Be2 S3 Zn1 (I-4m2, no. 119), temperature: 300 by Boltzmann equation in PET-MAD, on a structure that the potential relaxed and DFT didn't => MLIP-BTE ⟨κ_lat⟩ at 300 K 32.59 W/(m K), maximum directional lattice thermal conductivity κ_lat at T = 300 K (BTE with MLIP force constants) 38.64 W/(m K), lattice contribution to the thermal conductivity at 300 K, minimized over direction (Boltzmann equation, ML interatomic potential) 20.48 W/(m K), ratio of maximum to minimum directional lattice thermal conductivity at 300 K from the Boltzmann transport equation with a machine learning interatomic potential 1.89, mean lattice contribution to the thermal conductivity at 300 K with all elements monoisotopic (Boltzmann equation, machine-learnt potential) 34.48 W/(m K), mean relative phonon linewidth at 300 K (BTE, machine-learning potential) 0.56 %